Calculated properties

| compound | space group | case | functional | remark | result |
|---|---|---|---|---|---|
| TiO2 with a rutile-type crystal structure | - | (110) film clamped to the lattice of SnO2, space group Ima2, the ideal rutile cell's axes a ≤ b | LDA | not checked against measurements; the cell is polar, so this may be a frozen ferroelectric's response; undoped rutile TiO2 comes out much too soft | ionic polarisation (point-charge model, formal valences) 57.4 μC/cm² |
| Ru2Si | Pnma | single Ru self-diffusion hop by the vacancy mechanism, 2.76 Å hop, Δr = (-0.18, -0.5, -0.22) in fractional coordinates, Ru 4c site (NN Si, 2.45 Å) → Ru 4c site (NN Si, 2.44 Å) | RPBE | not checked against measurements | forward hop barrier 1.64 eV; reverse barrier height E_b(reverse) 1.46 eV |
| amorphous Ga-Zn mixed oxide with a molar Ga-to-Zn ratio of 1:2 | - | Zn atom (neighbours O at 1.92, 1.99, 2.02 and 2.04 Å; H at 1.74 Å; nearest metal Zn at 2.82 Å; 1.74 Å from the defect) at interstitial H (charge 0; as H on metal; nearest metals Zn at 1.7 Å, Zn at 1.8 Å, Zn at 1.9 Å, Zn at 2.8 Å and Zn at 3.5 Å) | LAK on r2SCAN geometries | a learned potential made the glass; the structure isn't a minimum in HSE06; the isotropic part lacks core polarization; this form is never the stable one in HSE06 | Fermi contact term a_iso for ⁶⁷Zn -31.6 MHz; smallest-magnitude principal value of the ⁶⁷Zn hyperfine tensor -23.1 MHz; principal value of A(⁶⁷Zn) with the second-largest magnitude -27.0 MHz; principal ⁶⁷Zn hyperfine coupling constant of largest magnitude -44.6 MHz |
| (100) surface of Pca2_1 ZrO2 | - | polar axis c, with water at a chemical potential of -1.0 eV from a free molecule's energy at 0 K, lowest termination found | r2SCAN+rVV10 | not checked against measurements | water coverage 3.9 H2O per nm² |
| amorphous mixed oxide of indium, gallium and zinc in the atomic proportions 5:1:3 | - | O atom (bonded to 1 In and 3 Zn; 3.63 Å from the defect) at interstitial H (charge -1; as a hydroxyl; nearest metals Zn at 2.6 Å, In at 2.6 Å, Zn at 3.0 Å, In at 3.0 Å and In at 3.2 Å) | HSE06 on r2SCAN geometries | such values missed their lab check; a learned potential made the glass; it may ionize in a larger cell; metals trap two of the electrons, and in HSE06 such forms are almost never as stable as charge +1; includes a lasting rearrangement of the glass | C_Q(¹⁷O) -2.59 MHz |
| rutile TiO2 with 1 Al for Ti and 1 F for O in 16 formula units | - | lowest arrangement found, stress-free, space group Cm | LDA | not checked against measurements | calculated band gap 1.90 eV |
| tantalum disilicide | P6222 | random distribution of Ta on the Si sublattice, 3.2 defects per 100 lattice sites, i.e. 5% of the Si sublattice, static lattice, directionally averaged | PBEsol + Kubo-Greenwood | not checked against measurements | residual resistivity ρ_0 114 μΩ·cm; ratio of residual resistivity ρ_0 to defect content 36 μΩ cm per % of sites |
| α-aluminum oxide | - | substitutional As on the Al site (AsAl), q = -2, As relaxed off-site, no electron–phonon scattering, defect density 1e20 cm⁻³ | PBEsol (partly with r2SCAN force constants) + T-matrix and Boltzmann transport | the same calculation in r2SCAN missed its lab check on dopants that give free carriers; the defect's scattering is probably a little low | average defect scattering rate of 2 THz phonons from the force-constant difference alone 2.8 ns⁻¹; average defect scattering rate of 3 THz phonons from the force-constant difference alone 120 ns⁻¹; average defect scattering rate of 4 THz phonons from the force-constant difference alone 66 ns⁻¹; average defect scattering rate of 6 THz phonons from the force-constant difference alone 260 ns⁻¹; average defect scattering rate of 8 THz phonons from the force-constant difference alone 230 ns⁻¹; average defect scattering rate of 12 THz phonons from the force-constant difference alone 260 ns⁻¹ |
| Y-doped wurtzite Al0.83Sc0.17N with Y on 8.33% of cation sites | - | zero pressure, single Al36Sc8Y4N48 SQS realization, uniform (no nucleation or domain walls) switching through the layered hexagonal structure | r2SCAN+rVV10 | this method missed its lab check; real films switch at far lower fields | E_c,int from the path's maximum slope, forward direction 20.0 MV/cm; homogeneous-switching coercive field from the path's steepest slope, backward 19.9 MV/cm |
| dititanium nitride | P42/mnm | Si dissolved, element-rich limits at μ_i = μ_i(pure element) or where a vacancy formation energy reaches zero, other compounds neglected | r2SCAN | this method missed its lab check | Q (V_Ti mechanism, equilibrium, Ti-rich, from the most stable site) 7.89 eV; equilibrium activation energy for diffusion by the Ti vacancy mechanism, relative to its most stable site (N-rich limit) 3.39 eV |
| surface reaction HCN_ads → CN_ads + H_ads on RhAl(110), Al/Rh termination | - | - | rev-vdW-DF2 | not checked against measurements | ΔE of reaction with adsorbates at infinite separation -0.16 eV |
| SiCl4 on the Si-terminated (110) surface of Mo3Si | - | - | rev-vdW-DF2 | - | longest Cl–Si bond in the adsorbed species 2.05 Å |
| elementary step Al(CH3)Cl2* + * → Al(CH3)Cl* + Cl* on Mo(110) | - | - | harmonic transition-state theory on r2SCAN+rVV10//rev-vdW-DF2 | the same calculation in rev-vdW-DF2 missed its lab check on barriers; a pose with a barely broken bond is lower; no saddle, as the path falls straight to the products; a reactant or product has no intact minimum; further bonds break past the saddle | log10(k_rev/s⁻¹) at 300 °C, per site at unit coverages 13.1 |
| InGaZnO4 in the amorphous state | - | O atom (bonded to 2 Ga and 1 Zn; 2.85 Å from the defect) at interstitial H (charge +1; as a hydroxyl; nearest metals In at 2.4 Å, Zn at 2.5 Å, Zn at 2.6 Å, In at 2.6 Å and Ga at 2.7 Å) | LAK on r2SCAN geometries | such values missed their lab check; a learned potential made the glass | C_Q(¹⁷O) 4.93 MHz |
| single Ru atom on freestanding 1H-WS2 monolayer with an S divacancy formed by removing the top and bottom S atoms of one column | - | - | RPBE on r2SCAN+rVV10 geometries | the same calculation in r2SCAN+rVV10 missed its lab check | E_sheet + E_free atom − E_sheet+atom at the most stable site 3.77 eV; lowest-energy-site energy with respect to an adatom on the pristine monolayer -1.84 eV |
| gaseous FeH(CO)2 | - | name: dicarbonylhydridoiron | binary-encounter-Bethe (BEB) theory on Hartree-Fock orbitals with an ωB97M-V threshold | not checked against measurements; Hartree-Fock's electronic state may differ from DFT's; a ground state's spin is unsure | electron-impact total ionization cross section (TICS) at 50 eV 7.35 Å²; electron-impact total ionization cross section (TICS) at 70 eV 8.17 Å²; electron-impact total ionization cross section (TICS) at 100 eV 8.39 Å²; electron-impact total ionization cross section (TICS) at 200 eV 7.35 Å²; electron-impact total ionization cross section (TICS) at 500 eV 4.75 Å²; electron-impact total ionization cross section (TICS) at 1000 eV 3.01 Å² |
| isolated F⁰–Hf⁰ atom pair | - | energies in the center-of-mass system, collision at zero impact parameter, lowest state found | scalar-relativistic LDA | not checked against measurements; lacks spin-orbit coupling, which matters here | minimum approach distance at an energy of 1 eV 1.350 Å; minimum approach distance at an energy of 3 eV 1.318 Å; minimum approach distance at an energy of 10 eV 1.233 Å; minimum approach distance at an energy of 30 eV 1.091 Å; minimum approach distance at an energy of 100 eV 0.881 Å |
| wurtzite AlN co-doped with Zn (8.33% of cation sites) and Ti (8.33% of cation sites) | - | no applied stress, one SQS realization with cell contents Al40Zn4Ti4N48 | r2SCAN+rVV10 | - | mean Bader charge on Al atoms 2.50 e; mean Bader charge on Zn atoms 1.10 e; mean Bader charge on Ti atoms 2.04 e; mean Bader charge on N atoms -2.35 e |
| amorphous mixed oxide of indium, gallium and zinc in the atomic proportions 2:1:1 | - | O atom (neighbours Zn at 1.89 Å (which has 4 O), Zn at 1.96 Å (4 O), In at 2.09 Å (5 O), Zn at 2.19 Å (5 O); 2.5 Å from the defect) at an O vacancy (charge +2; the missing O was bonded to 3 In and 1 Zn; nearest metals In at 2.1 Å, In at 2.4 Å, Zn at 2.5 Å, In at 2.8 Å and Zn at 3.1 Å), 1 eV line broadening, absolute energy scale set by the measured peak of ZnO | r2SCAN with a full core hole | such values missed their lab check; a learned potential made the glass; includes a lasting rearrangement of the glass | rising-edge energy at 0.25 Mb in the O K-edge absorption spectrum 531.93 eV; absorption-weighted mean photon energy ⟨E⟩ at the O K edge from 528 to 548 eV 538.75 eV; photon energy of the 1st of 5 absorption maxima at the oxygen K edge 534.4 eV; O K-edge XAS peak position (peak 2 of 5) 537.4 eV; O K-edge photoabsorption peak location (no. 3 of 5) 540.7 eV; E_peak (O K-edge XAS, peak 4 of 5) 544.6 eV |
| isolated P⁰–Cu⁰ atom pair | - | lowest electronic state found, relative to the separated-atom limit | scalar-relativistic PBE0 | not checked against measurements | E_int at R = 1.8 Å -1.325 eV; E_int at R = 2 Å -2.138 eV |
| dried amorphous SiO2, with strained, exposed Si and 1.4 free OH per nm² | - | surface O atom (bonded to 2 Si, and to Hf of the adsorbate; 1.0 Å below the adsorbate-free surface's top heavy atom; one of 2 alike) beside intact adsorbed HfF4, coverage 0.69 per nm² | r2SCAN+rVV10 | one small patch, and a learned potential made the glass; the surface is metastable, as it has a lower form; partly dissociated, with a bond stretched by over 18%; at best metastable, as a reacted form is lower | smallest bond length d(O–Si) 1.63 Å; maximum bond distance r_max(O–Si) 1.86 Å; interatomic distance of the O-Hf bond (substrate to adsorbate) 2.21 Å |
| indium(III) phosphide | F-43m | under uniaxial compression along [110], all other stress components relaxed | r2SCAN | - | energy increase ΔE over the unstrained state at 0.8% compressive strain 0.5 meV/atom; energy increase ΔE over the unstrained state at 2% compressive strain 3.0 meV/atom; energy increase ΔE over the unstrained state at 4% compressive strain 12.6 meV/atom; energy increase ΔE over the unstrained state at 6% compressive strain 29.3 meV/atom; energy increase ΔE over the unstrained state at 8% compressive strain 53.8 meV/atom; energy increase ΔE over the unstrained state at 10% compressive strain 87.0 meV/atom |
| hydrogenated amorphous silicon carbonitride (SiCN:H) with 39% H (modelled as Si36N22C28H54) | - | reaction Si-CH3 + HF → Si-F + CH4 of one molecule with one Si-CH3 bond, at one 1.86 Å bond picked for a low transition state, with the attacked Si bonded to 2 N and 2 C, and the leaving C to 3 H and 1 Si at angles of 110°, 111° and 112° to the bond | PBE0-D3(BJ) on r2SCAN+rVV10 geometries | barely checked against measurements; the glass is a bond-switching model; probably about 0.2 eV too low, to judge by coupled cluster on molecules | transition state energy E_TS (referenced to the free gas and pristine glass) 1.25 eV; activation energy E_a from the lowest-energy pre-reaction state at the bond 1.50 eV |
| overall reaction WCl6(g) + 5 SiH2Cl2(g) = WSi2(s) + 3 SiCl2(g) + 10 HCl(g) | - | - | r2SCAN+rVV10//rev-vdW-DF2 | this method missed its lab check, putting depositions too far uphill | electronic energy change of the reaction, ΔE 8.37 eV; Gibbs free energy change at 200 °C for gaseous reactants and products each at 1 bar 3.45 eV; Gibbs free energy change at 300 °C for gaseous reactants and products each at 1 bar 2.50 eV; Gibbs free energy change at 400 °C for gaseous reactants and products each at 1 bar 1.55 eV |
| reaction H2O* + Cl* → HCl* + OH* on Si/Ti-terminated C54-TiSi2(131) (axes a < b < c) | - | - | harmonic transition-state theory on RPBE//rev-vdW-DF2 | freeing the products takes more than this barrier; a reactant or product has no intact minimum | log10(k_f/s⁻¹) at 200 °C, per site at unit coverages 0.1; log10(k_f/s⁻¹) at 300 °C, per site at unit coverages 2.3; log10(k_f/s⁻¹) at 400 °C, per site at unit coverages 3.8 |
| surface reaction CHOH_ads → COH_ads + H_ads on IrAl(110), Al/Ir termination | - | - | RPBE//rev-vdW-DF2 | - | forward barrier E_a,fwd, referenced to the adsorbed reactant 1.04 eV |
| reactant complex of the gas-phase ligand exchange MoHCp(CO)3 + AlH3 → MoH2(CO)3 + AlH2Cp | - | singlet spin state | ωB97M-V//ωB97X-D3(BJ) | not checked against measurements | H(298 K) − ΣH(free reactants, 298 K) -47.9 kJ/mol |
| otherwise H-covered Si(001) with a (2×1) reconstruction | - | reaction SiH3Cl(g) → SiH3* + Cl* (dissociative adsorption) at neighbouring atoms of two dimers in one row (bare Ge and bare Ge), slab model with a 2.36 nm² lateral cell | r2SCAN+rVV10 | - | d(Si–Ge) at the TS (bond formed) 3.01 Å; d(Cl–Ge) at the TS (bond formed) 2.75 Å; TS bond length of the Si–Cl bond that is cleaved 2.18 Å; lower bound on the size of the imaginary frequency along the reaction coordinate at the TS 103 cm^-1 |
| gas-phase reaction SiBr(OMe)3 → SiBr(OMe)2 + OMe | - | - | a collision-limit estimate on PBE0-D3(BJ) | not checked against measurements | upper limit of log10 k∞ (k∞ in s⁻¹) at 200 °C -32.4; upper limit of log10 k∞ (k∞ in s⁻¹) at 300 °C -23.3; upper limit of log10 k∞ (k∞ in s⁻¹) at 400 °C -16.9 |
| gaseous AlFCl | - | name: chlorofluoroaluminium | ωB97M-V without VV10//ωB97X-D3(BJ) | - | dipole moment 1.87 D |
| bixbyite indium(III) oxide | - | F–F complex (F_i–F_i), charge -1, spin 1/2, about C1 symmetry, nucleus: In with 6 O at 2.07 to 2.21 Å, 2.13 Å from the atom with the most spin | r2SCAN on HSE06 geometries | - | e²Qq/h of ¹¹⁵In 169 MHz; spin density integrated over the atom's Voronoi cell -0.006 electrons |
| polar orthorhombic (Pca21) Hf0.5Zr0.5O2 with La on 6.25% of the cation sites and Ta on 6.25% of the cation sites | - | stress-free, one quasi-random Hf14Zr14La2Ta2O64 cell | r2SCAN+rVV10 | not checked against measurements | tr(ε_∞)/3 4.93 |